r²SCAN gives the 10 O atoms (those within 4 Å of the defect) at an O vacancy (charge 0; the missing O was bonded to 1 Ga and 2 Zn; nearest metals Zn at 1.8 Å, Zn at 2.4 Å, Ga at 3.5 Å, Zn at 3.6 Å and Zn at 3.6 Å) in amorphous InGaZnO4 (remark: not checked against measurements; a learned potential made the glass; it may ionize in a larger cell; includes a lasting rearrangement of the glass) a mean initial-state O 1s binding-energy shift (relative to the same atoms without the defect) of -0.17 eV.